Formula & Symmetry & System & Method & HSE06 electron DOS effective mass without SOC [mₑ] \\
\hline
tetragonal PbSn$_{2}$PoTe$_{2}$ & I4/mmm, No. 139 & carriers: electrons & HSE06 without spin-orbit coupling, at 300 K & 0.32 \\